Computed values

Hg2CdSeTe2(010) in Cmc2_1, 11.7 Å thick layer by r2SCAN+D4 (remark: doubtful: it includes the strain energy of another functional's geometry) => specific surface energy 0.25 J/m2
Zn2CoMn(100) in I4/mmm, 3.6 Å thick layer by r²SCAN => specific surface energy 1.59 J/m2
Sn2AuPdLa(100) in P4/nmm, 9.2 Å thick layer by HSE12 (remark: doubtful: it includes the strain energy of another functional's geometry) => specific surface energy 1.02 J/m2
Ca2Cu2AsSb in P-6m2, (11-20) surface, 8.6 Å film by GGA-PBEsol => specific surface energy 0.99 J/m2
Ag3RuSc4(110) in P4/mmm, 4.6 Å thick layer by PET-MAD-S 1.6 (machine-learned potential) => specific surface energy 1.36 J/m2
W3Nb5(110) in P4/mmm, 6.8 Å thick layer by HSE (remark: doubtful: it includes the strain energy of another functional's geometry) => specific surface energy 2.89 J/m2
Ga3NAsSb(100) in Imm2, 11.2 Å thick layer by HSE (remark: doubtful: it includes the strain energy of another functional's geometry) => specific surface energy 0.22 J/m2
lithia(110) in P4_2/mnm, 9.1 Å thick layer by rigid-ion Morse (force field) => specific surface energy 0.62 J/m2